First-principles data

According to MS1, YLaSbTe in R3m, rhombohedral has an E<sub>f</sub> of -1.5 eV atom⁻¹. According to r2SCAN, FeCo2PdN in P4/mmm has a theoretical bandgap of 0.0 eV. According to HSE06, TiPtAg in I4mm has an E<sub>f</sub> of -0.6 eV atom⁻¹. According to PBEsol, TlPF<sub>6</sub> in R-3m, rhombohedral (-0.8% (0001) biaxial strain) has an E(ε) − E(0) of 0.200 meV atom⁻¹ and an average in-plane normal stress (+ tensile, − compressive) of -0.269 GPa.